low-density non-crystalline InGaZnO4 (mass density 5.53 g/cm³), In atom (neighbours O at 2.12, 2.14, 2.16, 2.17 and 2.32 Å; nearest metal Zn at 3.07 Å; 5.14 Å from the defect) at an O vacancy holding one H (charge 0; as H on metal; the missing O was bonded to 4 In; nearest metals In at 2.1 Å, In at 2.2 Å, In at 2.6 Å, In at 2.7 Å and Ga at 3.6 Å)
functional: HSE06 on r2SCAN geometries
remark: a learned potential made the glass; this form is never the stable one in HSE06
net s spin on the atom (in its PAW sphere): 0.001 electrons
net p spin on the atom (in its PAW sphere): 0.000 electrons
net d spin on the atom (in its PAW sphere): 0.000 electrons

non-crystalline Ga-Zn oxide of metal composition Ga:Zn = 1:2, Zn atom (neighbours O at 1.90, 1.97, 2.03 and 2.27 Å; H at 1.85 Å; nearest metal Zn at 2.91 Å; 1.85 Å from the defect) at interstitial H (charge 0; as H on metal; nearest metals Zn at 1.7 Å, Zn at 1.9 Å, Ga at 2.9 Å, Zn at 3.6 Å and Ga at 3.7 Å)
functional: r²SCAN
remark: a learned potential made the glass; the structure isn't a minimum in HSE06; this form is never the stable one in HSE06
net s spin on the atom (in its PAW sphere): -0.009 electrons
net p spin on the atom (in its PAW sphere): -0.003 electrons
net d spin on the atom (in its PAW sphere): 0.057 electrons

non-crystalline In-Zn oxide of metal composition In:Zn = 2:1, In atom (neighbours O at 2.05, 2.12, 2.15 and 2.35 Å; nearest metal In at 3.25 Å; 1.46 Å from the defect) with the most spin in its sphere at an O vacancy (charge +1; the missing O was bonded to 3 In; nearest metals In at 1.5 Å, In at 1.9 Å, In at 3.4 Å, Zn at 3.5 Å and In at 3.5 Å)
functional: HSE06 on r2SCAN geometries
remark: a learned potential made the glass; it may ionize in a larger cell; this form is never the stable one in HSE06
net s spin on the atom (in its PAW sphere): 0.089 electrons
net p spin on the atom (in its PAW sphere): 0.071 electrons
net d spin on the atom (in its PAW sphere): 0.010 electrons

amorphous multicomponent oxide with In, Ga and Zn cations in a mole ratio of 4:2:3, In atom (neighbours O at 2.07, 2.07, 2.10 and 2.16 Å; nearest metal In at 3.09 Å; 2.15 Å from the defect) at an O vacancy (charge +1; the missing O was bonded to 2 In and 1 Zn; nearest metals In at 2.0 Å, Zn at 2.1 Å, In at 2.2 Å, Ga at 3.5 Å and In at 3.5 Å)
functional: LAK on r2SCAN geometries
remark: a learned potential made the glass; it may ionize in a larger cell; this form is never the stable one in HSE06
net s spin on the atom (in its PAW sphere): 0.035 electrons
net p spin on the atom (in its PAW sphere): 0.019 electrons
net d spin on the atom (in its PAW sphere): 0.006 electrons

non-crystalline In-Ga oxide of metal composition In:Ga = 1:5, In atom (neighbours O at 2.08, 2.08, 2.09, 2.17 and 2.19 Å; nearest metal Ga at 3.23 Å; 5.86 Å from the defect) at an O vacancy holding one H (charge 0; as H on metal; the missing O was bonded to 1 In and 2 Ga; nearest metals Ga at 1.8 Å, In at 2.1 Å, Ga at 2.7 Å, Ga at 3.5 Å and Ga at 3.6 Å)
functional: LAK on r2SCAN geometries
remark: a learned potential made the glass; it may ionize in a larger cell; this form is never the stable one in HSE06
net s spin on the atom (in its PAW sphere): 0.006 electrons
net p spin on the atom (in its PAW sphere): 0.001 electrons
net d spin on the atom (in its PAW sphere): 0.000 electrons

amorphous multicomponent oxide with In, Ga and Zn cations in a mole ratio of 2:1:1, O atom (neighbours Ga at 2.01 Å (which has 4 O), In at 2.14 Å (6 O), In at 2.23 Å (5 O), In at 2.35 Å (6 O); 2.87 Å from the defect) at an O vacancy (charge +1; the missing O was bonded to 1 In, 1 Ga and 1 Zn; nearest metals Ga at 1.8 Å, In at 2.3 Å, Zn at 2.6 Å, Ga at 3.4 Å and Zn at 3.5 Å)
functional: LAK on r2SCAN geometries
remark: a learned potential made the glass; it may ionize in a larger cell; this form is never the stable one in HSE06
net s spin on the atom (in its PAW sphere): 0.007 electrons
net p spin on the atom (in its PAW sphere): 0.042 electrons

amorphous Ga2O3, Ga atom (neighbours O at 1.89, 1.90, 2.00, 2.01 and 2.06 Å; nearest metal Ga at 2.96 Å; 2.02 Å from the defect) at an O vacancy (charge +1; the missing O was bonded to 3 Ga; nearest metals Ga at 1.7 Å, Ga at 1.9 Å, Ga at 2.0 Å, Ga at 3.1 Å and Ga at 3.4 Å)
functional: LAK on r2SCAN geometries
remark: a learned potential made the glass; this form is never the stable one in HSE06
net s spin on the atom (in its PAW sphere): 0.005 electrons
net p spin on the atom (in its PAW sphere): 0.005 electrons
net d spin on the atom (in its PAW sphere): 0.005 electrons

amorphous multicomponent oxide with In, Ga and Zn cations in a mole ratio of 1:3:2, O atom (neighbours Ga at 1.85 Å (which has 3 O), Zn at 2.01 Å (4 O), In at 2.05 Å (4 O); 2.82 Å from the defect) at an O vacancy holding one H (charge 0; as H on metal; the missing O was bonded to 2 Ga and 1 Zn; nearest metals Ga at 1.7 Å, Zn at 2.0 Å, Ga at 2.8 Å, Ga at 3.3 Å and Ga at 3.3 Å)
functional: r²SCAN
remark: a learned potential made the glass; it may ionize in a larger cell; this form is never the stable one in HSE06
net s spin on the atom (in its PAW sphere): 0.008 electrons
net p spin on the atom (in its PAW sphere): 0.105 electrons

amorphous In-Ga-Zn oxide (In:Ga:Zn = 5:1:3), Ga atom (neighbours O at 1.82, 1.83 and 1.86 Å; nearest metal Zn at 2.84 Å; 1.65 Å from the defect) with the most spin in its sphere at an O vacancy (charge +1; the missing O was bonded to 1 In, 1 Ga and 1 Zn; nearest metals Ga at 1.6 Å, Zn at 1.7 Å, In at 2.3 Å, Zn at 3.4 Å and In at 3.5 Å)
functional: HSE06 on r2SCAN geometries
remark: a learned potential made the glass; it may ionize in a larger cell; this form is never the stable one in HSE06
net s spin on the atom (in its PAW sphere): 0.065 electrons
net p spin on the atom (in its PAW sphere): 0.094 electrons
net d spin on the atom (in its PAW sphere): 0.015 electrons

amorphous multicomponent oxide with In, Ga and Zn cations in a mole ratio of 1:3:6, O atom (neighbours Ga at 1.88 Å (which has 4 O), Zn at 1.93 Å (4 O), Zn at 1.95 Å (4 O), In at 2.63 Å (4 O); 3.05 Å from the defect) at an O vacancy (charge +1; the missing O was bonded to 1 In and 2 Zn; nearest metals In at 2.0 Å, Zn at 2.5 Å, Zn at 2.9 Å, Zn at 2.9 Å and Zn at 3.0 Å)
functional: HSE06 on r2SCAN geometries
remark: a learned potential made the glass; it may ionize in a larger cell; this form is never the stable one in HSE06
net s spin on the atom (in its PAW sphere): 0.008 electrons
net p spin on the atom (in its PAW sphere): 0.035 electrons

amorphous multicomponent oxide with In, Ga and Zn cations in a mole ratio of 3:1:2, Zn atom (neighbours O at 1.85, 1.88 and 1.93 Å; nearest metal Ga at 2.78 Å; 2.17 Å from the defect) at an O vacancy (charge +1; the missing O was bonded to 1 In and 2 Zn; nearest metals In at 2.0 Å, Zn at 2.1 Å, Zn at 2.2 Å, In at 3.3 Å and Ga at 3.5 Å)
functional: r²SCAN
remark: a learned potential made the glass; this form is never the stable one in HSE06
net s spin on the atom (in its PAW sphere): 0.003 electrons
net p spin on the atom (in its PAW sphere): 0.011 electrons
net d spin on the atom (in its PAW sphere): 0.010 electrons

amorphous In-Ga-Zn oxide (In:Ga:Zn = 3:2:1), In atom (neighbours O at 2.14, 2.15, 2.15, 2.19, 2.25 and 2.27 Å; nearest metal Zn at 2.97 Å; 2.95 Å from the defect) at interstitial H (charge 0; as H on metal; nearest metals Zn at 1.7 Å, Ga at 2.5 Å, In at 2.8 Å, Ga at 2.9 Å and In at 2.9 Å)
functional: HSE06 on r2SCAN geometries
remark: a learned potential made the glass; this form is never the stable one in HSE06
net s spin on the atom (in its PAW sphere): -0.002 electrons
net p spin on the atom (in its PAW sphere): -0.002 electrons
net d spin on the atom (in its PAW sphere): -0.001 electrons